Q: What does PET-OMat-S (machine-learned potential) give for the (10-10) surface plane of HfNiAl (P-62m, No. 189) (film 11.8 angstroms in thickness)?
A: The surface energy σ is 2.08 J/m².

Task: estimate the rev-vdW-DF2 result for the (11-20) surface plane of LaAlSi2 (P-3m1, No. 164) (film 10.4 angstroms in thickness) (remark: doubtful: it includes the strain energy of another functional's geometry).
Answer: surface energy σ 1.07 J/m²